Simulation summary

[r2SCAN] Sn7SSe5Te (R3m): softest optical mode frequency at q = 0 (negative if unstable) = 23.86 1/cm
[EDIP (force field)] open-framework Si (Si24) (Cmcm), +0.5% biaxial strain in the (010) plane: softest optical mode frequency at q = 0 (negative if unstable) = 19.44 1/cm
[r2SCAN] TiAuZnSn (Pmmm): softest optical mode frequency at q = 0 (negative if unstable) = 42.64 1/cm
[PET-OMat-S (machine-learned potential)] Ni2AuGa (P4/mmm), (001) in-plane biaxial strain of +2.4%, no out-of-plane cell relaxation: softest optical mode frequency at q = 0 (negative if unstable) = 76.31 1/cm
[PBEsol] PtS2 (Fd-3m): softest optical mode frequency at q = 0 (negative if unstable) = 89.05 1/cm
[rVV10] Sn3Se4Te2 (P3m1), under an applied pressure of 1 GPa (remark: doubtful: it relaxed to a cell whose proportions differ from the given one's by over 8%): softest optical mode frequency at q = 0 (negative if unstable) = 17.08 1/cm
[PET-OMat-S (machine-learned potential)] TaAu (P4/nmm), lattice fixed to that of TaPt: softest optical mode frequency at q = 0 (negative if unstable) = 103.2 1/cm
[SOGGA] LiBa2NbO6 (Fm-3m): softest optical mode frequency at q = 0 (negative if unstable) = 108.8 1/cm
[PBEsol] AlYSn2 (I4/mmm): softest optical mode frequency at q = 0 (negative if unstable) = 86.93 1/cm, e-ph resistivity at room temperature (I ∥ ab) = 13.66 uOhm cm, ρ_c (phonon-limited, 300 K) = 19.84 uOhm cm, λ_ep = 0.432, 300 K electron mean free path = 9.864 nm
[r2SCAN+D3(BJ)] Li2InGaSe4 (I-4): softest optical mode frequency at q = 0 (negative if unstable) = 68.34 1/cm, ⟨ε_∞⟩ = 5.371, static refractive index n(0) averaged over directions = 2.317, linear birefringence (e-ray index minus o-ray index) = 0.077
[HSE06] CdGaAlSSe3 (P1): softest optical mode frequency at q = 0 (negative if unstable) = 66.66 1/cm
[r2SCAN] PdPt2Bi2 (R-3m): softest optical mode frequency at q = 0 (negative if unstable) = 75.42 1/cm
[r2SCAN] Gd3RbK2S6 (C2/m): softest optical mode frequency at q = 0 (negative if unstable) = 79.88 1/cm
[r2SCAN] hexagonal NbB2, (10-10) in-plane biaxial strain of +1.6%, no out-of-plane cell relaxation: softest optical mode frequency at q = 0 (negative if unstable) = 387.6 1/cm
[r2SCAN] CdIn2Te2Se2 (C2): softest optical mode frequency at q = 0 (negative if unstable) = 48.23 1/cm
[r2SCAN+D3(BJ)] C2INO (P-1): softest optical mode frequency at q = 0 (negative if unstable) = 32.02 1/cm
[rVV10] CaMgAsCl (R-3m), under an applied pressure of 1.5 GPa: softest optical mode frequency at q = 0 (negative if unstable) = 80.34 1/cm
[PBEsol] Sr2PtCoSi2 (P-4m2): softest optical mode frequency at q = 0 (negative if unstable) = 95.80 1/cm
[r2SCAN] MgZn4S3Se2 (R3m): softest optical mode frequency at q = 0 (negative if unstable) = 40.53 1/cm, ⟨ε_∞⟩ = 5.395, static refractive index n(0) averaged over directions = 2.323
[HSEsol] ω-Nb (P6/mmm), +1.5% uniaxial strain along [1-100]: softest optical mode frequency at q = 0 (negative if unstable) = -170.1 1/cm
[PBEsol] HfTiSnO6 (P312): softest optical mode frequency at q = 0 (negative if unstable) = 63.08 1/cm, ⟨ε_∞⟩ = 5.630, static refractive index n(0) averaged over directions = 2.373, linear birefringence (e-ray index minus o-ray index) = -0.223
[r2SCAN] Si3Ge2Sn (I-4m2): softest optical mode frequency at q = 0 (negative if unstable) = 70.67 1/cm, orientation-averaged phonon thermal conductivity at room temperature = 29.92 W m-1 K-1, phonon thermal conductivity perpendicular to the c-axis at room temperature = 34.99 W m-1 K-1, isotropic average of the lattice thermal conductivity tensor at room temperature in the absence of isotopic disorder = 33.39 W m-1 K-1
[MACE-MPA-0 (machine-learned potential)] TaIrTiAl (F-43m) (remark: not the ground state): softest optical mode frequency at q = 0 (negative if unstable) = 106.6 1/cm
[HISS+SOC] Cs2SrF4 (I4/mmm), (001) biaxial strain, ε = -0.5%: softest optical mode frequency at q = 0 (negative if unstable) = 24.50 1/cm